Calculated properties

LAK on r2SCAN geometries run on amorphous phase of In-Ga-Zn-O with 3:2:1 cation stoichiometry, Ga atom (bonded to 4 O; 3.23 Å from the defect) at an O vacancy holding one H (charge +1; as H on metal; the missing O was bonded to 1 In, 1 Ga and 1 Zn; nearest metals Ga at 1.7 Å, In at 2.0 Å, Zn at 3.2 Å, Ga at 3.2 Å and In at 3.7 Å) (remark: such values missed their lab check; a learned potential made the glass; includes a lasting rearrangement of the glass) finished: ⁷¹Ga quadrupole coupling C_Q (eQV_zz/h) = 16.8 MHz
HSE06 on r2SCAN geometries run on a-In-Ga-O (cation ratio In:Ga = 1:5), Ga atom (bonded to 4 O; 3.92 Å from the defect) at an O vacancy with one H 2.9 Å away (charge -1; as H on metal; the missing O was bonded to 4 Ga; the metals nearest to the vacant site are Ga at 1.4 Å, Ga at 1.5 Å, Ga at 2.4 Å, Ga at 3.5 Å and Ga at 3.8 Å) (remark: such values missed their lab check; a learned potential made the glass; metals trap two of the electrons, and in HSE06 such forms are almost never as stable as charge +1) finished: ⁷¹Ga quadrupole coupling C_Q (eQV_zz/h) = 23.5 MHz
r2SCAN run on amorphous phase of In-Ga-Zn-O with 2:3:1 cation stoichiometry, Ga atom (neighbours O at 1.88, 1.90 and 1.90 Å; H at 1.53 Å; nearest metal Ga at 3.06 Å; 1.53 Å from the defect) at interstitial H (charge -1; as H on metal; nearest metals Ga at 1.5 Å, Ga at 2.4 Å, Ga at 2.8 Å, Ga at 3.1 Å and Ga at 3.3 Å) (remark: such values missed their lab check; a learned potential made the glass; usually not the lowest form at this charge; includes a lasting rearrangement of the glass) finished: ⁷¹Ga quadrupole coupling C_Q (eQV_zz/h) = -35.5 MHz, EFG asymmetry parameter η = 0.43
LAK on r2SCAN geometries run on amorphous In-Ga-Zn oxide (In:Ga:Zn = 2:1:3), Ga atom (bonded to 4 O at 1.83 to 1.88 Å), defect-free, quenched sample 3 (remark: such values missed their lab check; a learned potential made the glass) finished: ⁷¹Ga quadrupole coupling C_Q (eQV_zz/h) = 12.7 MHz
r2SCAN with semicore states run on amorphous Ga-Zn oxide (Ga:Zn = 1:1), Ga atom (bonded to 4 O at 1.84 to 1.87 Å) (the lower in coupling of 2 such), defect-free, quenched sample 6 (remark: such values missed their lab check; a learned potential made the glass) finished: ⁷¹Ga quadrupole coupling C_Q (eQV_zz/h) = -12.0 MHz
LAK on r2SCAN geometries run on a-Ga-Zn-O (cation ratio Ga:Zn = 5:1), Ga atom (bonded to 5 O at 1.91 to 2.06 Å), defect-free, melt-quenched sample 4 (remark: such values missed their lab check; a learned potential made the glass) finished: ⁷¹Ga quadrupole coupling C_Q (eQV_zz/h) = -5.6 MHz
r2SCAN run on amorphous phase of In-Ga-Zn-O with 3:1:1 cation stoichiometry, Ga atom (bonded to 4 O; 3.60 Å from the defect) at an O vacancy holding one H (charge +1; as H on metal; the missing O was bonded to 2 In and 2 Zn; nearest metals Zn at 1.7 Å, Zn at 1.8 Å, In at 2.5 Å, In at 2.7 Å and Zn at 3.6 Å) (remark: such values missed their lab check; a learned potential made the glass) finished: ⁷¹Ga quadrupole coupling C_Q (eQV_zz/h) = 11.1 MHz, EFG asymmetry parameter η = 0.73
LAK on r2SCAN geometries run on amorphous Ga-Zn oxide (Ga:Zn = 2:1), Ga atom (bonded to 4 O; 3.99 Å from the defect) at interstitial H (charge -1; as a hydroxyl; nearest metals Ga at 2.4 Å, Zn at 2.4 Å, Zn at 2.5 Å, Ga at 3.0 Å and Ga at 3.4 Å) (remark: such values missed their lab check; a learned potential made the glass; metals trap two of the electrons; includes a lasting rearrangement of the glass; the sign means little, as η is near 1) finished: ⁷¹Ga quadrupole coupling C_Q (eQV_zz/h) = -8.4 MHz
LAK on r2SCAN geometries run on amorphous In-Ga-Zn oxide (In:Ga:Zn = 1:4:1), Ga atom (bonded to 5 O; 2.72 Å from the defect) at interstitial H (charge -1; as H on metal; nearest metals In at 1.8 Å, Ga at 2.2 Å, Ga at 2.5 Å, Ga at 2.7 Å and In at 2.8 Å) (remark: such values missed their lab check; a learned potential made the glass; usually not the lowest form at this charge; includes a lasting rearrangement of the glass) finished: ⁷¹Ga quadrupole coupling C_Q (eQV_zz/h) = -8.7 MHz
r2SCAN run on glassy Ga₂O₃, Ga atom (bonded to 4 O; 3.67 Å from the defect) at an O vacancy holding one H (charge -1; as H on metal; the missing O was bonded to 3 Ga; nearest metals Ga at 1.5 Å, Ga at 1.8 Å, Ga at 2.2 Å, Ga at 3.3 Å and Ga at 3.4 Å) (remark: such values missed their lab check; a learned potential made the glass; metals trap two of the electrons) finished: ⁷¹Ga quadrupole coupling C_Q (eQV_zz/h) = -13.2 MHz, EFG asymmetry parameter η = 0.71
r2SCAN with semicore states run on amorphous In-Ga oxide (In:Ga = 1:2), Ga atom (bonded to 5 O at 1.83 to 1.99 Å), defect-free, quenched sample 4 (remark: such values missed their lab check; a learned potential made the glass) finished: ⁷¹Ga quadrupole coupling C_Q (eQV_zz/h) = -19.5 MHz
HSE06 on r2SCAN geometries run on a-Ga-Zn-O (cation ratio Ga:Zn = 1:5), Ga atom (neighbours O at 1.80, 1.85, 1.88 and 1.90 Å; nearest metal Zn at 3.07 Å; 2.41 Å from the defect) at interstitial H (charge +1; as a hydroxyl; nearest metals Ga at 2.4 Å, Zn at 2.4 Å, Zn at 2.5 Å, Ga at 2.6 Å and Zn at 2.7 Å) (remark: such values missed their lab check; a learned potential made the glass) finished: ⁷¹Ga quadrupole coupling C_Q (eQV_zz/h) = -14.7 MHz, EFG asymmetry parameter η = 0.87
r2SCAN run on amorphous In-Ga oxide (In:Ga = 3:1), Ga atom (with a share of the trapped electrons; neighbours O at 1.84, 1.90 and 1.99 Å; nearest metal In at 2.82 Å; 1.6 Å from the defect) at an O vacancy with one H 2.3 Å away (charge -1; as H on metal; the missing O was bonded to 4 In; the metals nearest to the vacant site are Ga at 1.6 Å, In at 2.2 Å, In at 2.3 Å, In at 2.6 Å and In at 3.7 Å) (remark: such values missed their lab check; a learned potential made the glass; it may ionize in a larger cell; metals trap two of the electrons, and in HSE06 such forms are almost never as stable as charge +1; the sign means little, as η is near 1) finished: ⁷¹Ga quadrupole coupling C_Q (eQV_zz/h) = 24.9 MHz, EFG asymmetry parameter η = 0.88
LAK on r2SCAN geometries run on a-Ga-Zn-O (cation ratio Ga:Zn = 1:2), Ga atom (bonded to 4 O; 3.31 Å from the defect) at an O vacancy (charge +2; the missing O was bonded to 3 Zn; nearest metals Zn at 2.1 Å, Zn at 2.7 Å, Zn at 2.7 Å, Ga at 3.2 Å and Zn at 3.3 Å) (remark: such values missed their lab check; a learned potential made the glass; includes a lasting rearrangement of the glass) finished: ⁷¹Ga quadrupole coupling C_Q (eQV_zz/h) = 19.8 MHz
r2SCAN run on amorphous In-Ga-Zn oxide (In:Ga:Zn = 2:1:1), Ga atom (neighbours O at 1.86, 1.91, 1.96 and 1.97 Å; H at 1.79 Å; nearest metal Zn at 2.88 Å; 1.7 Å from the defect) at an O vacancy holding two H (charge +2; as one H on metal and a hydroxyl; the missing O was bonded to 1 In, 2 Ga and 1 Zn; nearest metals Ga at 1.7 Å, Zn at 2.0 Å, In at 2.2 Å, Ga at 2.9 Å and In at 3.8 Å) (remark: such values missed their lab check; a learned potential made the glass) finished: ⁷¹Ga quadrupole coupling C_Q (eQV_zz/h) = 28.1 MHz, EFG asymmetry parameter η = 0.06
HSE06 on r2SCAN geometries run on amorphous phase of In-Ga-Zn-O with 1:3:6 cation stoichiometry, Ga atom (bonded to 4 O; 3.43 Å from the defect) at two interstitial H from a split H2 (charge 0; as one H on metal and a hydroxyl; the metals nearest to either H are Zn at 1.7 Å, Zn at 1.8 Å, Ga at 2.3 Å, Zn at 2.5 Å and In at 2.7 Å) (remark: such values missed their lab check; a learned potential made the glass; the sign means little, as η is near 1) finished: ⁷¹Ga quadrupole coupling C_Q (eQV_zz/h) = -13.0 MHz